Simulation summary

When Cu2GeI4 (P2/m, No. 10) is calculated with optB86b-vdW, the atomic volume is 30.6 Å^3/atom.
We ran r²SCAN on Y2Ni2Sn (Immm, No. 71) and found that its total magnetic moment per atom is 0.00 Bohr magnetons per atom.
When interstitial H in Y3Ni2PdTl3 (P-6) is calculated with r²SCAN, the binding energy of a single interstitial H atom is 0.89 eV, the partial atomic volume of a single added H atom is 1.9 Å3 and the Δμ_tot of the cell upon incorporation of a single H atom is 0.00 Bohr magnetons.
We ran GGA-PBEsol on CaTb2Mg2Ni3 (Cm) and found that its heat of formation is -0.21 eV per atom.
We ran VASP (PBEsol) on Nb-doped WS2 (10^20.55 cm⁻³) grown at 1100 °C with an anion share of 0.78 and found that its decimal logarithm of the hole number density per cubic centimetre is 20.55 and its chemical-potential supersaturation is -0.284 eV.
We ran our DFT code (PBE) on Pd3Cu/Re(0001) at −2% strain, 180 °C and found that its minimum energy change for swapping with a second-layer atom is 0.86 eV, its CO adsorption energy E_ads is -1.27 eV, its ν_M–CO (atop) is 407 cm^-1 and its C–O stretching frequency of atop CO is 2047 cm^-1.
We ran r2SCAN+rVV10 on the (001) facet of Ce2N2Te (C2/m, No. 12) and found that its VBM depth below vacuum is 4.68 eV.
We ran r²SCAN on Pb3Br2F4 (I4/mmm, No. 139) and found that its calculated E_gap is 3.42 eV.